DFT results

OFR2 predicts that Y4Te3S4 (space group C2/m) has a calculated min. direct gap of 1.611 eV.
PBEsol+SOC gives La3V2N6 (space group I4/mmm) a near-Fermi-level density of states (DOS, window half-width ≈ 0.4 eV) of 0.243 states/eV per atom.
SOGGA predicts that NaPdTl2F6 (space group I4/mmm) has a near-Fermi-level density of states (DOS, window half-width ≈ 0.2 eV) of 0.493 states/eV per atom.
rev-vdW-DF2 gives H5NCl2 (space group Imm2) (remark: doubtful) a hole effective mass (harmonic mean over directions) of 4.160 m_e.
HISS predicts that LuB12 (space group Fm-3m) (on the lattice of NpB12) has a near-Fermi-level density of states (DOS, window half-width ≈ 0.4 eV) of 0.062 states/eV per atom.
rev-vdW-DF2 gives UPt2In (space group I4/mmm) ((001) biaxial strain, ε = +3%) a total magnetic moment per atom of 0.0 Bohr magnetons per atom.
HSE06+D3(BJ) gives C10H10Cl2HgN6O2 (space group P-1) a calculated E_g of 3.9 eV.
PBEsol predicts that Ti3SiC (space group Pm-3m) has a near-Fermi-level density of states (DOS, window half-width ≈ 0.2 eV) of 0.937 states/eV per atom.
PBEsol gives BaRh3Sn2 (space group P6/mmm) a bulk modulus K of 118 GPa.
MACE-MPA-0 (machine-learned potential) predicts that TiRu3CN3 (space group P3m1) has a volume of 11 Å³ per atom.
PBEsol gives ZrW2C2 (space group Immm) (remark: without LO-TO splitting) a maximum zone-center phonon frequency (no LO-TO splitting) of 694 cm^-1.
HSE06 gives NiPtGe2 (space group P2_1/m) a calculated E_g of 0.0 eV.
HISS gives Lu2Ni2O7 (space group Fd-3m) a volume of 10 Å³ per atom.
PBEsol gives TiPt2Al4 (space group R-3m) an enthalpy of formation of -0.9 eV/atom.
LDA predicts that NbMo3Se6Te2 (space group P3m1) (at 4 GPa) has a calculated E_g of 0.0 eV.
BLYP gives Cs2RbLaF6 (space group Fm-3m) (remark: doubtful) a hole effective mass (harmonic mean over directions) of 1.892 m_e.